Calculated properties

| Formula | System | Functional | Remark | O-H bond length, charge state 0 [Å] | ωe of the O-H stretch, charge state 0 [cm^-1] | Anharmonic O-H stretch LVM frequency, charge state 0 [cm^-1] | Harmonic O–²H stretching frequency, charge state 0 [cm^-1] | Anharmonic O-D stretching frequency, charge state 0 [cm^-1] |
|---|---|---|---|---|---|---|---|---|
| O dangling bond (backed by one Si) with added H near the interface of SiO2 on Si(111) | depth in a-SiO2 = 4.2 Å, relative to interface 1 | r2SCAN | one site in one model; this method missed its lab check | 0.959 | 3861 | 3699 | 2811 | 2724 |